Computed values

Within r²SCAN+rVV10, V2CrS6 in P2/c, monoclinic (600 K) is found to have an upper cut-off frequency enclosing 50% of the integrated spectral thermal conductivity κ(ω) for 100 nm grains of 51 cm⁻¹ and an upper cut-off frequency enclosing 90% of the integrated spectral thermal conductivity κ(ω) for 100 nm grains of 114 cm⁻¹.
Within r²SCAN and r²SCAN+rVV10, stibnite diantimony trisulfide in Pnma, orthorhombic is found to have an ε_inf of 11.2, an ionic permittivity of 56.7, a refraction index of 3.34, an optical birefringence of 0.909, a reflectance R (hν < E_g) of 0.291 and a high-frequency polarizability α_∞ of 22.8 Å³ per formula unit. In experiments on it, the electronic permittivity is 7.2 (orthorhombic, in the basal plane), the refractive index is 3.308 (at 1550 nm, crystalline state, ellipsometry) and the size of the birefringence is 0.75 (stibnite, single crystal, at 589 nm, difference of two measured principal indices).